DFT results

Calculations on In1 Li1 Rh1 Ta1 (space group F-43m, cubic) with r2SCAN yield a density of 10.77 g/cm3 and an energy relative to the most stable decomposition products of 51 meV/atom. With r2SCAN+rVV10, we obtain for In1 S2 Sc1 (space group R-3m, rhombohedral) a density of 4.17 g/cm3, an energy relative to the most stable decomposition products of 45 meV/atom and an E_coh of 4.76 eV per atom. Calculations on I4 Nb1 O2 Ta1 (space group P1, triclinic) with r2SCAN+D4 yield a density of 6.14 g/cm3 and an energy relative to the most stable decomposition products of 27 meV/atom. Calculations on Hg1 Mg1 O2 (space group R-3m, rhombohedral) with r2SCAN yield a density of 8.00 g/cm3 and an E_coh of 3.65 eV per atom.